Computed values

* MnRh<sub>5</sub>Au<sub>2</sub> [I4/mmm]: MACE-MPA-0 (machine-learned potential) (remark: not the ground state) heat of formation 0.02 eV atom⁻¹
* rocksaline MgWN<sub>2</sub>: PET-OMat-S (machine-learned potential) (remark: without LO-TO splitting) highest Γ-point phonon frequency 763 cm-1